Simulation summary

Formula & System & Method & net spin moment [μB per atom] \\
\hline
FePt₄Pd & (101) thin film, about 11 Å thick, with Co for the outermost Pt & HSE06 & 1.16 \\